Calculated properties

Q: What does LDA give for rhombohedral AlVC₂ (R3m, rhombohedral)?
A: The directionally averaged hole effective mass (harmonic mean) is 1.292 mₑ.

Task: estimate the LDA result for monoclinic ordered W₀.₇₅Mo₀.₂₅STe₀.₅Se₀.₅ (Pm, monoclinic).
Answer: directionally averaged hole effective mass (harmonic mean) 1.024 mₑ

Q: What does GGA-PBEsol give for orthorhombic ordered Sr₁.₅Ca₀.₅ZnN₂ (Amm2, orthorhombic) (remark: doubtful)?
A: The directionally averaged hole effective mass (harmonic mean) is 0.764 mₑ.

Task: estimate the r²SCAN+D3(BJ) result for a free-standing 2D crystal of beta-GaS (P6₃/mmc, hexagonal) (2 layers) (remark: doubtful).
Answer: directionally averaged hole effective mass (harmonic mean) 4.284 mₑ

Task: estimate the RPBE result for monoclinic YInGa₄Al₂N₈ (Cm, monoclinic).
Answer: directionally averaged hole effective mass (harmonic mean) 2.261 mₑ

Task: estimate the PBE+D3(BJ) result for orthorhombic ordered Ba₀.₅Sr₀.₅O₂ (Pmn2₁, orthorhombic).
Answer: directionally averaged hole effective mass (harmonic mean) 2.266 mₑ

Task: estimate the PBE+D3(BJ) result for a free-standing 2D crystal of monoclinic ordered Mg₀.₅Zn₀.₅Cl₂ (C2/m, monoclinic) (2 layers) (remark: doubtful).
Answer: directionally averaged hole effective mass (harmonic mean) 1.041 mₑ

Q: What does GGA-PBEsol give for cubic CsTlSnCl₆ (F-43m, cubic) (remark: doubtful)?
A: The directionally averaged hole effective mass (harmonic mean) is 1.582 mₑ.

Task: estimate the mBJ result for monoclinic ordered HgIn₀.₅Ga₁.₅Se₄ (C2, monoclinic).
Answer: directionally averaged hole effective mass (harmonic mean) 0.415 mₑ

Q: What does rev-vdW-DF2 give for a free-standing 2D crystal of monoclinic ordered GeS₀.₅Se₀.₅ (Pm, monoclinic) (1 layer)?
A: The directionally averaged hole effective mass (harmonic mean) is 0.293 mₑ.

Q: What does GGA-PBE give for rhombohedral LiInO₂ (R-3m, rhombohedral) (remark: doubtful)?
A: The directionally averaged hole effective mass (harmonic mean) is 1.135 mₑ.

Q: What does GGA-PBE give for monoclinic ordered Al₀.₆In₀.₄P₀.₆Sb₀.₄ (Cm, monoclinic) (remark: doubtful)?
A: The directionally averaged hole effective mass (harmonic mean) is 0.180 mₑ.